First-principles data

At the rev-vdW-DF2 level, the elementary step Mo(CH2CHCHCH2)3* + * → Mo(CH2CHCHCH2)2(CH2CHCHCH)* + H* on Mo(110) (remark: the barrier may be far too high, as the path may not begin at the reactant's lowest pose) shows a transition-state C–H bond length for the bond being broken of 1.57 Å, a magnitude of the TS imaginary frequency with the slab atoms held fixed of 990 cm^-1, a transition-state net Bader charge of the adsorbate of -2.10 e and a zero-point energy contribution to the forward activation barrier of 0.02 eV.

According to rev-vdW-DF2, the elementary step CH3C(CH2)O* + O* → CH3C(CH)O* + OH* on Ru(0001) has a transition-state C–H bond length for the bond being broken of 1.50 Å, a H-O bond length in the transition state (forming bond) of 1.28 Å, a magnitude of the TS imaginary frequency with the slab atoms held fixed of 1529 cm^-1, a transition-state net Bader charge of the adsorbate of -1.18 e and a zero-point energy contribution to the forward activation barrier of -0.12 eV.

At the rev-vdW-DF2 level, the elementary step CHCHCHCCHCHC* + O* → CCHCHCCHCHC* + OH* on Rh(211) shows a transition-state C–H bond length for the bond being broken of 1.34 Å, a H-O bond length in the transition state (forming bond) of 1.25 Å, a magnitude of the TS imaginary frequency with the slab atoms held fixed of 1373 cm^-1, a transition-state net Bader charge of the adsorbate of -1.38 e and a zero-point energy contribution to the forward activation barrier of -0.11 eV.

According to rev-vdW-DF2, the reaction cyclo[CCH2CH2CCHCH2CH2CH]* → cyclo[CCCH2CH2CCHCH2CH2]* + H* on Ir(211) has a transition-state C–H bond length for the bond being broken of 1.32 Å, a magnitude of the TS imaginary frequency with the slab atoms held fixed of 61 cm^-1, a transition-state net Bader charge of the adsorbate of -0.35 e and a zero-point energy contribution to the forward activation barrier of -0.09 eV.